Calculated properties

We ran r2SCAN ΔSCF on an In atom (neighbours O at 2.06, 2.07, 2.09 and 2.30 Å; H at 1.80 Å; nearest metal Zn at 2.98 Å; 1.8 Å from the defect) at an O vacancy holding one H (charge +1; as H on metal; the missing O was bonded to 2 In and 2 Zn; nearest metals In at 2.0 Å, Zn at 2.2 Å, In at 2.2 Å, Zn at 2.3 Å and Ga at 3.4 Å) in a-InGaZnO$_4$ (low density, 5.24 g/cc) (remark: not checked against measurements; a learned potential made the glass; without the cell's charged background, about 0.2 eV higher per unit of positive charge) and found that its In 3d core-level binding energy shift relative to the In average in the defect-free film is -0.05 eV.